tetragonal Ta3NbCo8 (#115), Zr_{Ta} (next to 12 Co and 4 Ta), substitution level 1/6
functional: PBEsol+DMFT
long-time d-shell moment in the paramagnet (maximum over sites): 0.284 Bohr magnetons
largest instantaneous d-electron local moment: 1.755 Bohr magnetons

orthorhombic Y6Co2Zn (#71)
functional: PBEsol+DMFT
long-time d-shell moment in the paramagnet (maximum over sites): 0.157 Bohr magnetons
largest instantaneous d-electron local moment: 1.420 Bohr magnetons